DFT results

At the rev-vdW-DF2 level, HCHO* → HCO* + H* on the Si-terminated tetragonal WSi2(112) surface (remark: not checked against measurements) shows a reaction energy with each species adsorbed separately of 0.17 eV.
At the r2SCAN ΔSCF level, an In atom (with a share of the trapped electrons; neighbours O at 2.13, 2.15, 2.16 and 2.37 Å; nearest metal Zn at 2.78 Å; 2.76 Å from the defect) at an O vacancy holding one H (charge -1; as H on metal; the missing O was bonded to 2 In and 2 Zn; nearest metals In at 2.1 Å, Zn at 2.2 Å, Zn at 2.3 Å, In at 2.4 Å and In at 2.8 Å) in amorphous 4:2:3 indium-gallium-zinc oxide (remark: not checked against measurements; a learned potential made the glass; it may ionize in a larger cell; metals trap two of the electrons, and in HSE06 such forms are almost never as stable as charge +1; without the cell's charged background, about 0.2 eV higher per unit of positive charge) shows an In 3d XPS binding energy shift vs. the mean over In atoms in the defect-free film of -0.99 eV.
According to rev-vdW-DF2, the reaction CH3CHCH2* → CH3CHCH* + H* on Mo(110) (remark: this method missed its lab check) has an E_a from the adsorbed reactant of 0.40 eV and a transition-state energy relative to the gas-phase reactant of -1.33 eV.
At the r2SCAN with spin–orbit coupling level, B19 WIr [Pmma] (remark: not checked against measurements) shows a ρλ along the a axis at constant λ of 8.74 ×10⁻¹⁶ Ω m², a ρ₀λ product along b (constant mean free path approximation) of 7.20 ×10⁻¹⁶ Ω m², a ρ₀λ product along c (constant mean free path approximation) of 9.87 ×10⁻¹⁶ Ω m² and a directionally averaged resistivity–mean free path product, constant-λ approximation of 8.46 ×10⁻¹⁶ Ω m².
According to hybrid DFT (HSE06), V_O with added Cl near the a-SiO2/a-InGaZnO4 interface (z = 0.8 Å into amorphous InGaZnO4, with z = 0 at interface 1) (remark: one site in one model; the glass itself may hold the carrier; this method missed its lab check) has a defect level (+3/+2) above E_V of a-InGaZnO4 of 0.20 eV and a defect level (+2/+1) above E_V of a-InGaZnO4 of 0.47 eV.
At the LAK + Boltzmann transport with a constant mean free path level, Cs3Cu8Se6 [C2/m] (r²SCAN geometry, b < c < a setting) (remark: the same calculation in r2SCAN missed its lab check; the mean Hall coefficient's sign depends on the scattering that is assumed; so anisotropic that a polycrystal's value can lie far from the mean; numerically unsure, as it hardly conducts in one direction) shows an ordinary ⟨R_H⟩ (295 K, B → 0, orientation average) of 0.764 ×10⁻¹⁰ m³/C.
According to DD-r2SCAN, the Sr_Ga defect in wurtzite gallium nitride (most stable geometry for each charge state) (remark: not checked against measurements) has a minimum eigenvalue of the elastic dipole tensor P(q = -1), electron chemical potential at the VBM (positive for a defect that expands the host) of 19.7 eV, a P_2 (principal elastic dipole components ordered P_1 ≤ P_2 ≤ P_3, positive = expansive), q = -1, E_F = E_VBM of 20.6 eV and a largest eigenvalue of the defect force-dipole tensor at charge -1, with the Fermi level at the valence band edge (positive when the defect expands the lattice) of 20.6 eV.
According to LAK with a full core hole on r2SCAN geometries, an O atom (neighbours Ga at 1.87 Å (which has 4 O), In at 2.09 Å (6 O), In at 2.13 Å (5 O), Zn at 2.31 Å (5 O)) in amorphous InGaZnO4 (defect-free, quenched sample 7, rearranged to a lower form, 1 eV broadening, energy scale calibrated to ZnO's measured peak) (remark: not checked against measurements; a learned potential made the glass) has an O K-edge σ_abs at peak 1 of 2 of 1.26 Mb and an O K-edge XAS peak cross-section (peak 2 of 2) of 0.75 Mb.
According to r2SCAN+rVV10, GaMe3 adsorbed on Ru(0001), with a full layer of H in fcc hollows (coverage 0.99 per nm², intact) has a closest-contact distance between adsorbate Ga and surface Ru atoms not bonded to each other of 3.88 angstrom.
At the r2SCAN on r2SCAN+rVV10 geometries level, intact adsorbed EtSH on clean TiN(100) slab (adsorbed at an areal density of 0.86/nm²) shows an electron work function (EWF) with adsorbate of 2.29 eV.
According to LAK on r2SCAN geometries, an H atom (neighbours Ga at 1.92 Å (which has 4 O); nearest O at 2.11 and 2.18 Å) with the most spin in its sphere at interstitial H (charge 0; as H on metal; nearest metals Ga at 1.9 Å, Ga at 2.5 Å, In at 2.7 Å, Ga at 2.7 Å and In at 2.7 Å) in amorphous In-Ga oxide (In:Ga = 1:1) (remark: a learned potential made the glass; this form is never the stable one in HSE06) has an isotropic ¹H HFCC of 1149 MHz, a principal ¹H hyperfine coupling constant of least magnitude of 1144 MHz, a principal value of A(¹H) with the second-largest magnitude of 1149 MHz and an A_max(¹H) (hyperfine principal value of largest magnitude) of 1155 MHz.
At the ωB97M-V//r2SCAN+rVV10 level, the reaction Si-H* + HfCl4 → Si-Cl* + HfHCl3 on Si-H-terminated α-cristobalite SiO2(101) (4.9 groups/nm²) (1.63 nm² supercell) (remark: not checked against measurements) shows an E(adsorbed products) − E(separated reactants) of 0.37 eV, an energy of the separated products relative to the separated reactants of 0.96 eV and a desorption energy of the gaseous by-product of 0.59 eV.
According to RPBE//rev-vdW-DF2, the reaction N2H4* + Cl* → NH2NH* + HCl* on Ni(111) (remark: probably too high; only an estimate, as no saddle converged) has an activation barrier from reactants adsorbed at infinite separation of 1.39 eV.
According to hybrid DFT (HSE06), a missing O atom near the interface of Al2O3 with 4H-SiC(0001) (a-Al2O3/4H-SiC(0001) Si-face, interface 1, 2.9 Å into the a-Al2O3, site bonded to 3 Al) (remark: one site in one model; a metastable level; includes a wider rearrangement of the stack; not converged with the cell's size; a lower structure may be missing; this method missed its lab check) has a position of the +2/+1 charge transition level relative to the valence-band maximum of 4H-SiC of 2.67 eV, a +2/+1 defect level measured down from the conduction-band bottom of 4H-SiC of 0.46 eV, a defect level (+2/+1) above E_V of a-Al2O3 of 4.55 eV and an E_C − E_t (+2/+1, a-Al2O3) of 0.89 eV.
At the ωB97M-V/SMD//B3LYP-D4 level, the first transition state in the aqueous cleavage of the B-N bond of B(OH)2-NHBH2 (a cluster model of boron nitride) by OH⁻ (3 further explicit waters, etchant at 1 mol/L, associative path; at this point: B-O forms and H transfer) shows a B-N Wiberg bond order (bond to the leaving group) of 0.81, a charge of the central B in Knizia's intrinsic atomic orbital scheme of 0.88 e, an IAO-derived partial atomic charge on the N being displaced of -0.83 e and a Wiberg bond order (WBO) of the forming boron–oxygen bond of 0.29.
According to RPBE, NbRh [Pmma] (remark: not checked against measurements; the lattice has imaginary phonons at 295 K in one or more functionals) has a Sharvin conductance per unit area through the (001) plane of 0.885 ×10¹⁵ S/m², a Sharvin conductance per unit area through the (100) plane of 0.700 ×10¹⁵ S/m², a Sharvin conductance per unit area through the (010) plane of 0.959 ×10¹⁵ S/m², a Sharvin conductance per unit area through the (110) plane of 0.966 ×10¹⁵ S/m², a Sharvin conductance per unit area through the (101) plane of 0.878 ×10¹⁵ S/m² and a Sharvin conductance per unit area through the (011) plane of 1.02 ×10¹⁵ S/m².
According to r2SCAN+rVV10, a free-standing ZrO2 slab (parent phase: monoclinic P21/c, orientation: (-111), cation layers: 5) (bare slab subjected to a biaxial strain of -1.5%) (remark: not checked against measurements; the k-mesh can miss a band edge) has an EA (bulk band edge, mean of both faces) of 3.10 eV.
At the hybrid DFT (HSE06) level, polar orthorhombic (Pca21) ZrO2 with Be on 6.25% of the cation sites and compensating vacancies on 3.12% of the O sites (σ = 0, single SQS configuration, Zr30Be2O62) (remark: not checked against measurements) shows a calculated E_gap (counting any defect levels) of 5.20 eV.
According to RPBE, RuAl [Pm-3m] (in tension along [100], other stresses relaxed) (remark: the same calculation in r2SCAN missed its lab check) has an ideal strength in tension (first peak of the true stress vs. strain curve) of 21.3 GPa.
According to hybrid DFT (HSE06), Va_O–Cu_Zn in zincite (zinc oxide) (most stable geometry for each charge state) (remark: not checked against measurements) has a minimum eigenvalue of the elastic dipole tensor P(q = -1), electron chemical potential at the VBM (positive for a defect that expands the host) of -11.2 eV, a P_2 (principal elastic dipole components ordered P_1 ≤ P_2 ≤ P_3, positive = expansive), q = -1, E_F = E_VBM of -9.7 eV and a largest eigenvalue of the defect force-dipole tensor at charge -1, with the Fermi level at the valence band edge (positive when the defect expands the lattice) of -7.9 eV.
According to HSE06 ΔSCF on r2SCAN geometries, W on Hf's site next to a vacancy of Hf in monoclinic HfO2 [P21/c] (charge -2, atom: O with 2 Hf at 1.93 to 2.00 Å, 2.1 Å from the defect) (remark: such values missed their lab check) has an O 1s core-level shift relative to the same site in the perfect crystal of -1.51 eV and a ΔE_B(O 1s) relative to the perfect-crystal O site average of -1.77 eV.
According to r2SCAN+rVV10, an inhibitor layer of butanethiol (bound by BuSH → C4H9S* + ½ H2) on bare (111) face of copper (surface cell area 1.48 nm², 0.7 molecules nm⁻²) has a work function φ of 4.30 eV.
At the hybrid DFT (HSE06) level, the Ti_Si defect in c-silicon (charge -1, spin 1/2, about D2d symmetry, nucleus: Si with 4 Si at 2.36 Å, 6.66 Å from the atom with the most spin, mean of 8 alike) (remark: sensitive to the k-mesh; rough, as it's sensitive to the k-mesh; the isotropic part lacks core polarization) shows an isotropic hyperfine interaction with the ²⁹Si nucleus of -1.11 MHz and an axial spin-dipolar term b of the ²⁹Si A-tensor (A∥ = a_iso + 2b) of -0.05 MHz.
At the scalar-relativistic ωB97M-V level, an isolated pair of neutral As and Cd atoms (lowest electronic state found, relative to the separate atoms) (remark: not checked against measurements) shows an interatomic potential at 0.7 Å of 756.1 eV, an interatomic potential at 0.8 Å of 468.0 eV, an interatomic potential at 0.9 Å of 291.0 eV, an interatomic potential at 1 Å of 179.7 eV, an interatomic potential at 1.1 Å of 112.3 eV and an interatomic potential at 1.2 Å of 71.16 eV.
According to ωB97M-V//ωB97X-D3(BJ), the gas-phase dissociative electron attachment e⁻ + CuCl(NCMe) → CuCl⁻ + MeCN (NCMe: acetonitrile) (remark: not checked against measurements) has a thermochemical threshold at 0 K of 0.41 eV.
At the r2SCAN-D4//ωB97X-D3(BJ) level, the gas-phase dissociation SiPh(OMe)3 → SiPh(OMe)2 + OCH3 (remark: not checked against measurements) shows a 0 K bond dissociation energy of 4.89 eV.
According to DD-PBE0 on r2SCAN geometries, a-SiOₓ with x = 1.75 and one extra Al atom (q = +1, E_F = E_g/2 above the VBM, average of the lowest-energy sites of all cells) (remark: not checked against measurements; the glass is a bond-switching model) has a dissolution energy with respect to a free Al atom of -1.95 eV.
At the r2SCAN+rVV10 level, adsorbed SF4 on β-Si3N4(0001) with surface densities of 6.0 nm⁻² NH2 and 6.0 nm⁻² NH (molecularly adsorbed at 0.67 per nm²) shows a surface deformation energy of 0.24 eV, a molecular deformation energy on adsorption of 0.27 eV, a ΔE_int of the deformed adsorbate and slab of -1.18 eV, a nonlocal dispersion contribution to the adsorption energy of -0.21 eV, a ΔZPE_ads of 0.01 eV and a highest harmonic wavenumber of the adsorbate of 789 1/cm.
According to r2SCAN + harmonic transition-state theory, F hopping between interstitial positions in tantalum nitride (TaN) [P-62m] (migration through the N site with F kicking out its occupant, direction of minimum diffusivity, (001) in-plane) (remark: not checked against measurements; a lower path may have been missed) has a common logarithm of the diffusion constant in m² s⁻¹ at 100 °C of -67.4, a common logarithm of the diffusion constant in m² s⁻¹ at 400 °C of -40.1, a common logarithm of the diffusion constant in m² s⁻¹ at 800 °C of -27.5, an effective activation energy of diffusivity, −k_B d(ln D)/d(1/T), at 400 °C of 4.52 eV and a common logarithm of the diffusion frequency factor D₀ in m²/s at 400 °C of -6.2.
At the DD-r2SCAN level, the Cd_Si defect in 4H-silicon carbide (most stable geometry for each charge state) (remark: not checked against measurements) shows a minimum eigenvalue of the elastic dipole tensor P(q = -2), electron chemical potential at the VBM (positive for a defect that expands the host) of 14.4 eV, a P_2 (principal elastic dipole components ordered P_1 ≤ P_2 ≤ P_3, positive = expansive), q = -2, E_F = E_VBM of 14.4 eV and a largest eigenvalue of the defect force-dipole tensor at charge -2, with the Fermi level at the valence band edge (positive when the defect expands the lattice) of 23.1 eV.
According to ωB97M-V/SMD//B3LYP-D4, the fifth transition state in the aqueous cleavage of the Si-N bond of SiF3-N(SiH3)2 (a cluster model of silicon nitride) by water (helped by H2PO4⁻) (3 further explicit waters, etchant at 1 mol/L, associative path; at this point: Si-N breaks and H transfer) has a Si-N Wiberg bond order (bond to the leaving group) of 0.25, a charge of the central Si in Knizia's intrinsic atomic orbital scheme of 2.03 e and an IAO-derived partial atomic charge on the N being displaced of -1.13 e.
According to PBEsol ΔSCF on r2SCAN+rVV10 geometries, a Cl atom (in AlCl2; bonded to Al) of reacted AlMeCl2 (split into AlCl2 (on Ni and Si) and CH3 (on Si)) on clean (010) face of orthorhombic NiSi (Pnma, shortest axis b) (adsorbed at an areal density of 0.89/nm²) (remark: not checked against measurements; the thin slab distorts; the surface is metastable, as it has a lower form; other products may be lower) has a core-level Cl 2p3/2 binding-energy shift (relative to Cl bonded to Al in gaseous AlMeCl2, after adding the adsorbate-free surface's work function) of -2.74 eV.